First-principles data

Compound & System & Method & Remark & Desorption energy [eV] \\
\hline
diamond (110) face with all other surface sites capped by H atoms & reaction CH3* → CH3(g) (desorption of a radical) at a surface C atom, co-adsorbed H on an adjacent C, slab supercell with 1.07 nm² surface area per side & rev-vdW-DF2//r2SCAN+rVV10 & not checked against measurements & 2.96 \\